Q: What does optB88-vdW give for a (11$\bar{2}$0)-oriented surface of PtCuAl$_{4}$ (R$\bar{3}$m) (8.2 Å film) (remark: doubtful: it includes the strain energy of another functional's geometry)?
A: The surface energy is 1.42 J/m².

Task: estimate the DFT (PBEsol) result for Zr$_{2}$NbN$_{3}$ (P$\bar{3}$m1).
Answer: density of states within about 0.2 eV of the Fermi level 0.377 states/eV per atom

Task: estimate the PBE+D3(BJ) result for a two-dimensional (2D) nanosheet of InTe (P6$_{3}$/mmc) (3 layers).
Answer: ionization energy 4.89 eV

Task: estimate the r2SCAN meta-GGA result for TiPdSi$_{2}$ (P2$_{1}$/m).
Answer: shortest distance between two atoms 2.325 Å

Task: estimate the DFT (PBE) result for ordered Sr$_{0.75}$Ca$_{0.25}$Pb$_{3}$ (Im$\bar{3}$m) (remark: doubtful: the cell and its end members may not have kept one structure).
Answer: energy of mixing from SrPb3 and CaPb3 in the Pm-3m structure 0.31 meV/atom

Q: What does DFT (PBE) give for the (0001) surface of LiZn3 (P63/mmc) (8.7 Å film)?
A: The surface energy is 0.73 J/m².

Task: estimate the DFT (PBEsol) result for a neutral missing Si atom (site 1 of 2) in HfSi$_{5}$N$_{8}$ (I$\bar{4}$) (28-atom cell).
Answer: calculated widest gap near the Fermi level 1.045 eV and calculated gap between filled and empty levels 0.289 eV

Q: What does DFT (PBE) give for substitutional Ga on the Si site (site 2 of 6) in Si$_{6}$C$_{5}$Ge (Cm) (16.7% Ga)?
A: The lattice constant a is 10.99 Å, the lattice constant b is 3.138 Å, the lattice constant c is 9.740 Å, the mean distance from the doped site to its nearest neighbour is 1.997 Å and the change in volume per atom is 1.570 %.

Task: estimate the DFT (PBEsol) result for substitutional Si on the N site in GaAlNP (Pmm2) (25% Si).
Answer: lattice constant a 3.645 Å, lattice constant b 3.664 Å, lattice constant c 4.940 Å, mean distance from the doped site to its 4 nearest neighbours 2.345 Å and change in volume per atom 9.459 %

Q: What does DFT (PBE) give for ordered Sc$_{0.8}$In$_{0.2}$N (C2/m)?
A: The hole mass (harmonic mean over directions) is 0.530 m_e.

Q: What does DFT (PBEsol) give for Ca$_{3}$Ag$_{3}$PSb$_{2}$ (P$\bar{6}$)?
A: The formation energy is -0.75 eV per atom.

Task: estimate the DFT (PBEsol) result for the (001) surface of CoCrSi2 (P21) (4.5 Å film).
Answer: mean distance to the nearest neighbour 2.311 Å, distance between the film's outermost nuclei 3.239 Å and shortest distance between two atoms 2.292 Å

Task: estimate the DFT (PBE) result for the (11-20) surface of MgZnSSe (P3m1) (8.1 Å film).
Answer: electron affinity 3.52 eV

Q: What does r2SCAN meta-GGA give for a (001)-oriented surface of TiMoAl$_{4}$ (C2/m) (18.1 Å film)?
A: The work function is 4.22 eV.

Q: What does PET-OMAD-S+D3(BJ) (machine-learned potential) give for substitutional Al on the Y site in hexagonal Y$_{2}$O$_{3}$ (P$\bar{3}$m1) (1 in 18)?
A: The substitution energy is 2.26 eV.

Task: estimate the DFT (PBEsol) result for Hf$_{3}$TaC$_{4}$ (P$\bar{4}$3m).
Answer: formation energy -0.26 eV per atom